Simulation summary

When orthorhombic Zn$_{2}$SnSiN$_{4}$ (Pmn2$_{1}$) is calculated with r2SCAN + spin-orbit coupling, the thermoelectric power of the undoped crystal at 900 K is -617 μV/K.
We ran r2SCAN + spin-orbit coupling on electron carriers in tetragonal barium yttrium oxide Ba$_{2}$Y$_{2}$O$_{5}$ (P4/mmm) and found that its Seebeck coefficient S at T = 600 K and doping concentration 1e+18 cm⁻³ is -543 μV/K, its Seebeck coefficient S at T = 600 K and doping concentration 1e+19 cm⁻³ is -346 μV/K, its Seebeck coefficient S at T = 600 K and doping concentration 1e+20 cm⁻³ is -162 μV/K and its Seebeck coefficient S at T = 600 K and doping concentration 1e+21 cm⁻³ is -46 μV/K.